Calculated properties

Within TASK, a neutral Cl self-interstitial (Clᵢ) in K₂NaSbCl₆ (space group #146) (30-site supercell) is found to have a net spin magnetisation per cell of 1 μB and a highest spin magnetic moment among all atomic sites of 0.257 μB.
Be₈PO₇ (space group #8) (far configuration) was studied in PBEsol+SOC (remark: doubtful: the run may have ended in a false, metastable or unconverged electronic or spin state), where its net spin magnetisation per cell equals 0.405 μB and its highest spin magnetic moment among all atomic sites equals 0.066 μB.
A neutral vacant In site (Va_In) in RbInP (space group #12) (36-site supercell) was studied in DFT-r2SCAN (remark: doubtful: the moment doesn't fit the electron count, so bands are partly filled on this k-mesh), where its net spin magnetisation per cell equals 0.503 μB and its highest spin magnetic moment among all atomic sites equals 0.146 μB.
Within HISS, vanadium substituting for Te in a sheet of Ti₂TeSe₆ (site fraction 1/5) is found to have a net spin magnetisation per cell of 1 μB and a highest spin magnetic moment among all atomic sites of 1.920 μB.
A neutral vacant Y site (Va_Y) in YSc₄AlN₆ (space group #156) (48-site supercell) was studied in r2SCAN+D3(BJ)-ATM (remark: doubtful: the moment doesn't fit the electron count, so bands are partly filled on this k-mesh), where its net spin magnetisation per cell equals 1.806 μB and its highest spin magnetic moment among all atomic sites equals 0.224 μB.
Within DFT-PBEsol, Se substituting for Cu (Se_Cu) (site 2 of 2) in kesterite CZGS (site fraction 1/8) (remark: doubtful) is found to have a net spin magnetisation per cell of 0.377 μB and a highest spin magnetic moment among all atomic sites of 0.077 μB.
Li substituting for Zr (Li_Zr) in scheelite zirconium germanate (site fraction 1/8) was studied in MS1, where its net spin magnetisation per cell equals 2.999 μB and its highest spin magnetic moment among all atomic sites equals 0.387 μB.
Within rVV10, Br substituting for S (Br_S) (site 2 of 2) in selenium monosulfide (SeS) (space group #19) (site fraction 1/16) is found to have a net spin magnetisation per cell of 1 μB and a highest spin magnetic moment among all atomic sites of 0.287 μB.